Simulation summary

compound	case	method	remark	result
a shorted capacitor of wurtzite AlN (0001) between Ti-ended TiN(111) electrodes	8 cation planes thick, rock-salt TiN strained to fit the film, abrupt single-domain model, with 1 N added for each outermost cation at its top interface, at the top electrode	TASK on r2SCAN+rVV10 geometries	the same calculation in r2SCAN+rVV10 missed its lab check; an electrode reconstructed; includes any change in the interface's bonding	change in the electron barrier on polarization switching (pointing away from the electrode minus toward it) 0.82 eV
ferroelectric o-phase (Pca21) ZrO2 (001) layer between two grounded W (110) contacts	8 cation planes thick, bcc W strained to fit the film, abrupt single-domain model, polarization counted from cubic fluorite, with 1/2 H added for each outermost cation at its top interface, at the top electrode	TASK on r2SCAN+rVV10 geometries	the same calculation in r2SCAN+rVV10 missed its lab check; includes any change in the interface's bonding	change in the electron barrier on polarization switching (pointing away from the electrode minus toward it) -0.18 eV
short-circuited RuAl(110)/Hf0.5Zr0.5O2(001)/RuAl(110) capacitor with a ferroelectric Pca2_1 film	8 cation planes thick, ordered alloy, CsCl-type RuAl strained to fit the film, abrupt single-domain model, polarization counted from cubic fluorite, with 1/2 O removed for each outermost cation at its top interface, at the top electrode	PBEsol with a finer k-mesh on r2SCAN+rVV10 geometries	the same calculation in r2SCAN+rVV10 missed its lab check; includes any change in the interface's bonding	change in the electron barrier on polarization switching (pointing away from the electrode minus toward it) -0.19 eV
a shorted capacitor of wurtzite Al0.67Sc0.33N (0001) between Ti-ended TiN(111) electrodes	8 cation planes thick, ordered alloy with zigzag chains of the rarer cation, rock-salt TiN strained to fit the film, single domain, with 1/3 F added for each outermost cation at its top interface, at the top electrode	PBEsol with a finer k-mesh on r2SCAN+rVV10 geometries	the same calculation in r2SCAN+rVV10 missed its lab check; the electrode is strained by up to 5.6%; an interface reacted; a band edge is near the Fermi level in r2SCAN+rVV10, so carriers may spill into the film; includes any change in the interface's bonding	change in the electron barrier on polarization switching (pointing away from the electrode minus toward it) -0.92 eV
ferroelectric o-phase (Pca21) Hf0.5Zr0.5O2 (001) layer between two grounded Mo (110) contacts	8 cation planes thick, ordered alloy, bcc Mo strained to fit the film, abrupt single-domain model, polarization counted from cubic fluorite, with Sc in place of all the outermost cations and 1/2 O removed for each outermost cation at its top interface, at the top electrode	r2SCAN+rVV10	this method missed its lab check; includes any change in the interface's bonding	change in the electron barrier on polarization switching (pointing away from the electrode minus toward it) 1.74 eV; effective screening length 0.178 Å
shorted capacitor of polar (Pca21) Hf0.5Zr0.5O2 (001) on Ti-ended TiN(111) and under Al(111)	8 cation planes thick, ordered alloy, rock-salt TiN and fcc Al strained to fit the film, abrupt single-domain model, polarization counted from cubic fluorite, at the bottom electrode	r2SCAN+rVV10	this method missed its lab check; the top electrode is strained by up to 6.9%; an electrode reconstructed; includes any change in the interface's bonding	change in the electron barrier on polarization switching (pointing away from the electrode minus toward it) 0.67 eV; effective screening length 0.055 Å
ferroelectric o-phase (Pca21) Hf0.5Zr0.5O2 (001) layer between two grounded O-terminated RuO2 (100) contacts	8 cation planes thick, ordered alloy, rutile RuO2 strained to fit the film, abrupt single-domain model, polarization counted from cubic fluorite, with 1/2 N added for each outermost cation at its top interface, at the top electrode	r2SCAN+rVV10	this method missed its lab check; sensitive to spin; includes any change in the interface's bonding	change in the electron barrier on polarization switching (pointing away from the electrode minus toward it) 0.05 eV; effective screening length 0.005 Å
ferroelectric t-PbZr0.5Ti0.5O3(001) (P4mm) between (001)-oriented palladium plates with no voltage across them	17 cation planes, PbO-terminated, ordered alloy, fcc Pd strained to the film, single domain	r2SCAN+rVV10	this method missed its lab check; an interface reacted; includes any change in the interface's bonding	change in the electron barrier on polarization switching (pointing away from the electrode minus toward it) -0.24 eV; effective screening length -0.012 Å
ferroelectric t-BaTiO3(001) (P4mm) between (001)-oriented platinum plates with no voltage across them	17 cation planes thick, ending in BaO, fcc Pt strained to fit the film, abrupt single-domain model, with Sr in place of all the outermost cations at its top interface, at the top electrode	LDA on r2SCAN+rVV10 geometries	the same calculation in r2SCAN+rVV10 missed its lab check; includes any change in the interface's bonding	change in the electron barrier on polarization switching (pointing away from the electrode minus toward it) 0.36 eV
ferroelectric o-phase (Pca21) Hf0.5Zr0.5O2 (001) layer between two grounded Ti-terminated TiN (111) contacts	8 cation planes thick, ordered alloy, rock-salt TiN strained to fit the film, abrupt single-domain model, polarization counted from cubic fluorite, with La in place of all the outermost cations and 1/2 O removed for each outermost cation at its top interface, at the bottom electrode	LDA on r2SCAN+rVV10 geometries	the same calculation in r2SCAN+rVV10 missed its lab check; sensitive to spin; includes any change in the interface's bonding	change in the electron barrier on polarization switching (pointing away from the electrode minus toward it) 0.48 eV
short-circuited Mo(110)/wurtzite Al0.75Y0.25N(0001)/Mo(110) capacitor	8 cation planes, ordered alloy with the minority cation along zigzag chains, strained bcc Mo electrodes (film lattice), single ferroelectric domain	r2SCAN+rVV10	this method missed its lab check; the electrode is strained by up to 5.1%; an interface reacted; includes any change in the interface's bonding	change in the electron barrier on polarization switching (pointing away from the electrode minus toward it) -0.73 eV; effective screening length -0.027 Å
short-circuited Mo(110)/wurtzite Al0.67Sc0.33N(0001)/Mo(110) capacitor	8 cation planes thick, ordered alloy with zigzag chains of the rarer cation, at -2% biaxial strain, bcc Mo strained to fit the film, abrupt single-domain model	PBEsol with a finer k-mesh on r2SCAN+rVV10 geometries	the same calculation in r2SCAN+rVV10 missed its lab check; the electrode is strained by up to 6.3%; includes any change in the interface's bonding	change in the electron barrier on polarization switching (pointing away from the electrode minus toward it) -0.60 eV
ferroelectric t-PbZr0.5Ti0.5O3(001) (P4mm) between (001)-oriented iridium plates with no voltage across them	17 cation layers thick, (Zr,Ti)O2-terminated, ordered alloy, fcc Ir electrodes strained to the film, abrupt single-domain model	r2SCAN+rVV10	this method missed its lab check; carriers spilled into the film in r2SCAN+rVV10, so barriers and fields reflect a pinned band edge, not the interface; includes any change in the interface's bonding	change in the electron barrier on polarization switching (pointing away from the electrode minus toward it) 1.26 eV; effective screening length 0.076 Å
ferroelectric t-PbZr0.5Ti0.5O3(001) (P4mm) between (001)-oriented aluminum plates with no voltage across them	16 cation planes thick, ending in (Zr,Ti)O2 below and PbO above, ordered alloy, fcc Al strained to fit the film, abrupt single-domain model, at the bottom electrode	PBEsol on r2SCAN+rVV10 geometries	the same calculation in r2SCAN+rVV10 missed its lab check; an electrode reconstructed; carriers spilled into the film in r2SCAN+rVV10, so barriers and fields reflect a pinned band edge, not the interface; includes any change in the interface's bonding	change in the electron barrier on polarization switching (pointing away from the electrode minus toward it) -0.66 eV
ferroelectric o-phase (Pca21) Hf0.5Zr0.5O2 (001) layer between two grounded W (110) contacts	8 cation planes thick, ordered alloy, bcc W strained to fit the film, abrupt single-domain model, polarization counted from cubic fluorite, with 1/2 O removed for each outermost cation at its top interface, at the bottom electrode	TASK on r2SCAN+rVV10 geometries	the same calculation in r2SCAN+rVV10 missed its lab check; includes any change in the interface's bonding	change in the electron barrier on polarization switching (pointing away from the electrode minus toward it) -0.63 eV
a shorted capacitor of polar (Pca21) Hf0.5Zr0.5O2 (111) between Ru(0001) electrodes	6 cation planes thick, ordered alloy, hcp Ru strained to fit the film, abrupt single-domain model, polarization counted from cubic fluorite, with Sn in place of all the outermost cations at its top interface, at the bottom electrode	RPBE on r2SCAN+rVV10 geometries	the same calculation in r2SCAN+rVV10 missed its lab check; includes any change in the interface's bonding	change in the electron barrier on polarization switching (pointing away from the electrode minus toward it) -0.24 eV
ferroelectric o-phase (Pca21) HfO2 (001) layer between two grounded N-terminated WN (0001) contacts	8-cation-layer monodomain film, abrupt interfaces, NiAs-type WN electrodes strained to match, cubic fluorite as the polarization reference	r2SCAN+rVV10	this method missed its lab check; the electrode is strained by up to 6.7%; an electrode reconstructed; includes any change in the interface's bonding	change in the electron barrier on polarization switching (pointing away from the electrode minus toward it) -3.17 eV; effective screening length -0.151 Å
shorted Hf0.5Zr0.5O2-based FeCAP (Pca21 phase, (111) orientation) with Pt(111) electrodes	6 cation planes thick, ordered alloy, fcc Pt strained to fit the film, abrupt single-domain model, polarization counted from cubic fluorite, with 1 O added for each outermost cation at its top interface, at the top electrode	r2SCAN+rVV10	this method missed its lab check; an electrode reconstructed; includes any change in the interface's bonding	change in the electron barrier on polarization switching (pointing away from the electrode minus toward it) -0.30 eV; effective screening length -0.041 Å
shorted Hf0.5Zr0.5O2-based FeCAP (Pca21 phase, (111) orientation) with Rh(111) electrodes	6 cation planes thick, ordered alloy, fcc Rh strained to fit the film, abrupt single-domain model, polarization counted from cubic fluorite, with 1/2 O removed and 1/2 F added for each outermost cation at its top interface, at the bottom electrode	TASK on r2SCAN+rVV10 geometries	the same calculation in r2SCAN+rVV10 missed its lab check; includes any change in the interface's bonding	change in the electron barrier on polarization switching (pointing away from the electrode minus toward it) -0.16 eV
ferroelectric o-phase (Pca21) HfO2 (001) layer between two grounded N-terminated ZrN (111) contacts	abrupt monodomain MFM stack, ferroelectric of 8 cation layers, rs-ZrN strained to its lattice, P with respect to cubic fluorite	LDA on r2SCAN+rVV10 geometries	the same calculation in r2SCAN+rVV10 missed its lab check; the electrode is strained by up to 6.9%; an electrode reconstructed; includes any change in the interface's bonding	change in the electron barrier on polarization switching (pointing away from the electrode minus toward it) -1.41 eV
ferroelectric o-phase (Pca21) HfO2 (111) layer between two grounded Ru (0001) contacts	6 cation planes thick, hcp Ru strained to fit the film, abrupt single-domain model, polarization counted from cubic fluorite, with 1/2 N added for each outermost cation at its top interface, at the bottom electrode	LDA on r2SCAN+rVV10 geometries	the same calculation in r2SCAN+rVV10 missed its lab check; includes any change in the interface's bonding	change in the electron barrier on polarization switching (pointing away from the electrode minus toward it) -0.12 eV
ferroelectric o-phase (Pca21) Hf0.5Zr0.5O2 (001) layer between two grounded C-terminated TiC (111) contacts	8 cation planes thick, ordered alloy, rock-salt TiC strained to fit the film, single domain, polarization counted from cubic fluorite	TASK on r2SCAN+rVV10 geometries	the same calculation in r2SCAN+rVV10 missed its lab check; an electrode reconstructed; an interface reacted; includes any change in the interface's bonding	change in the electron barrier on polarization switching (pointing away from the electrode minus toward it) -0.50 eV
ferroelectric o-phase (Pca21) ZrO2 (001) layer between two grounded V-terminated VN (111) contacts	abrupt monodomain MFM stack, ferroelectric of 8 cation layers, rs-VN strained to its lattice, P with respect to cubic fluorite	spin-polarized r2SCAN+rVV10 on geometries relaxed without spin	the same calculation in r2SCAN+rVV10 missed its lab check; the electrode is strained by up to 5.0%; includes any change in the interface's bonding	change in the electron barrier on polarization switching (pointing away from the electrode minus toward it) -0.40 eV
ferroelectric orthorhombic (Pca2_1) Hf0.5Zr0.5O2(001) sandwiched between short-circuited Si-terminated CoSi2(001) electrodes	t = 10 cation layers, ordered alloy, fluorite CoSi2 strain-matched to the film, abrupt monodomain model, P = 0 for cubic fluorite	LDA on r2SCAN+rVV10 geometries	the same calculation in r2SCAN+rVV10 missed its lab check; the electrode is strained by up to 5.1%; includes any change in the interface's bonding	change in the electron barrier on polarization switching (pointing away from the electrode minus toward it) -0.04 eV
ferroelectric o-phase (Pca21) Hf0.5Zr0.5O2 (001) layer between two grounded O-terminated IrO2 (100) contacts	10 cation planes thick, ordered alloy, rutile IrO2 strained to fit the film, abrupt single-domain model, polarization counted from cubic fluorite	LDA on r2SCAN+rVV10 geometries	the same calculation in r2SCAN+rVV10 missed its lab check; includes any change in the interface's bonding	change in the electron barrier on polarization switching (pointing away from the electrode minus toward it) 1.90 eV
a shorted capacitor of wurtzite Zn0.67Mg0.33O (0001) between Ru(0001) electrodes	8 cation planes thick, ordered alloy with zigzag chains of the rarer cation, hcp Ru strained to fit the film, abrupt single-domain model	PBEsol on r2SCAN+rVV10 geometries	the same calculation in r2SCAN+rVV10 missed its lab check; a band edge is near the Fermi level in r2SCAN+rVV10, so carriers may spill into the film; includes any change in the interface's bonding	change in the electron barrier on polarization switching (pointing away from the electrode minus toward it) -0.95 eV
short-circuited Ag(001)/wurtzite AlN(0001)/Ag(001) capacitor	single-domain film of 8 cation layers, abrupt interfaces, fcc-Ag coherently strained to the film	TASK on r2SCAN+rVV10 geometries	the same calculation in r2SCAN+rVV10 missed its lab check; the electrode is strained by up to 7.0%; an electrode reconstructed; includes any change in the interface's bonding	change in the electron barrier on polarization switching (pointing away from the electrode minus toward it) 1.71 eV
ferroelectric o-phase (Pca21) ZrO2 (001) layer between two grounded Mo (110) contacts	8 cation planes thick, bcc Mo strained to fit the film, abrupt single-domain model, polarization counted from cubic fluorite, with 1/2 O removed for each outermost cation at its top interface, at the bottom electrode	TASK on r2SCAN+rVV10 geometries	the same calculation in r2SCAN+rVV10 missed its lab check; includes any change in the interface's bonding	change in the electron barrier on polarization switching (pointing away from the electrode minus toward it) -0.03 eV
a shorted capacitor of tetragonal (P4mm) PbTiO3 (001) between Rh(001) electrodes	16 cation planes thick, ending in TiO2 below and PbO above, fcc Rh strained to fit the film, abrupt single-domain model, at the bottom electrode	TASK on r2SCAN+rVV10 geometries	the same calculation in r2SCAN+rVV10 missed its lab check; carriers spilled into the film in r2SCAN+rVV10, so barriers and fields reflect a pinned band edge, not the interface; includes any change in the interface's bonding	change in the electron barrier on polarization switching (pointing away from the electrode minus toward it) 1.52 eV
a shorted capacitor of polar (Pca21) Hf0.5Zr0.5O2 (001) between Ta-ended TaN(111) electrodes	8 cation planes thick, ordered alloy, rock-salt TaN strained to fit the film, abrupt single-domain model, polarization counted from cubic fluorite	PBEsol with a finer k-mesh on r2SCAN+rVV10 geometries	the same calculation in r2SCAN+rVV10 missed its lab check; an electrode reconstructed; includes any change in the interface's bonding	change in the electron barrier on polarization switching (pointing away from the electrode minus toward it) -0.77 eV
ferroelectric o-phase (Pca21) HfO2 (001) layer between two grounded Mo (110) contacts	8 cation planes thick, bcc Mo strained to fit the film, abrupt single-domain model, polarization counted from cubic fluorite, with 1/2 O removed for each outermost cation at its top interface, at the top electrode	PBEsol with a finer k-mesh on r2SCAN+rVV10 geometries	the same calculation in r2SCAN+rVV10 missed its lab check; includes any change in the interface's bonding	change in the electron barrier on polarization switching (pointing away from the electrode minus toward it) 0.60 eV
a shorted capacitor of wurtzite Al0.67Sc0.33N (0001) on Pt(111) and under Pd(111)	8 cation planes thick, ordered alloy with zigzag chains of the rarer cation, fcc Pt and fcc Pd strained to fit the film, abrupt single-domain model, at the top electrode	r2SCAN+rVV10	this method missed its lab check; includes any change in the interface's bonding	change in the electron barrier on polarization switching (pointing away from the electrode minus toward it) 0.25 eV; effective screening length 0.011 Å